Calculated properties

| compound | case | theory | remark | result |
|---|---|---|---|---|
| α-cristobalite SiO₂(101) slab bearing 4.9 single silanols (≡Si-OH) per square nanometer of surface | band of the Si-O stretch of OH bonded to Si and Zr (one mode per cell) at the reacting site after the step O-SiMe3* + ZrCl4 → O-ZrCl3* + SiMe3Cl (earlier: SiMe3(NMe2) binds at O-H and loses NMe2 as HNMe2), cell area 1.6 nm² | r²SCAN+rVV10 | the product may have lower forms | average interatomic distance in the bonds that stretch 1.671 angstrom; longitudinal interatomic force constant (Cartesian IFC) of the bond 19.4 eV/Å² |
| amorphous InGaZnO4 with 6.9 OH per nm² | band of the Ga-O stretch of O bonded to three Ga and Zn (mixed with the Zn-O stretch of O bonded to three Ga and Zn; one mode per cell) at the reacting site before the step O-GaMe2* + H2O → O-GaMe(OH)* + CH4 (earlier: GaMe3 binds at O-H and loses Me as CH4), 1.2 nm² cell | GGA-PBEsol | one small patch, and a learned potential made the glass | average interatomic distance in the bonds that stretch 1.953 angstrom |
| clean Si(001)-2×1 | band of the Ge-H stretch of GeH bonded to three Si (one mode per cell) at the reacting site after the step H2O(g) → OH* + H* (at the two atoms of one dimer (bare Si and bare Ge)), 2.4 nm² cell | r²SCAN+rVV10 | the product may have lower forms | average interatomic distance in the bonds that stretch 1.537 angstrom; longitudinal interatomic force constant (Cartesian IFC) of the bond 15.2 eV/Å² |
| β-Si₃N₄(0001) functionalized with NH₂ at 6.0/nm² and NH at 6.0/nm² | band of the antisymmetric N-H stretch of NH2 bonded to Hf (3 modes per cell) at the reacting site after the step N-HfCl(NH2)2* + NH3 → N-Hf(NH2)3* + HCl (earlier: HfCl4 binds at N-H and loses Cl as HCl, then NH3 replaces the grafted group's Cl with NH2, releasing HCl (twice)), cell area 1.5 nm² | GGA-PBEsol | the product may have lower forms | average interatomic distance in the bonds that stretch 1.023 angstrom |
| a-HfO₂ (6.7 OH/nm²) | band of the O-H stretch of hydrogen-bonded OH bonded to two Hf (one mode per cell) at the reacting site before the step O-H* + O-HfCl3* → (O)2HfCl2* + HCl (earlier: HfCl4 binds at O-H and loses Cl as HCl), cell area 1.2 nm² | rev-vdW-DF2 | one small patch, and a learned potential made the glass | average interatomic distance in the bonds that stretch 1.039 angstrom |
| adsorbate-free Ru(0001) | band of the Ru-O stretch of O bonded to Mo and Ru (mixed with the Mo-Cl stretch of Cl bonded to Mo; the higher in wavenumber of 2 such; one mode per cell) at the reacting site before the step MoO2Cl* → MoO2* + Cl* (earlier: MoO2Cl2 dissociates at its bond to Cl), cell area 1.0 nm² | GGA-PBEsol | - | average interatomic distance in the bonds that stretch 2.046 angstrom |